Q: What does GFN1-xTB (tight binding) give for beta-elemental tin?
A: The energy relative to the diamond structure is -642.4 meV/atom.

Q: What does MACE-MPA-0 (machine-learned potential) give for Si in I4/mmm (started as I4/mmm)?
A: The energy relative to the diamond structure is 464.8 meV/atom.

Q: What does LCBOP (force field) give for C in R-3?
A: The energy relative to the diamond structure is 1245 meV/atom.